First-principles data

We ran DFT (PBEsol) on Pd diffusion along the Σ5 (210)[001] symmetric tilt grain boundary in fcc Rh (remark: the same calculation in r2SCAN missed its lab check) and found that its E(substitutional Pd) − E(most stable Pd state there) is 0.00 eV, its relative stability of the Pd_Rh–V_Rh pair (energy above the most stable Pd state there) is 1.27 eV and its relative stability of the Pd interstitial/interstitialcy (energy above the lowest-energy Pd state there) is 1.22 eV.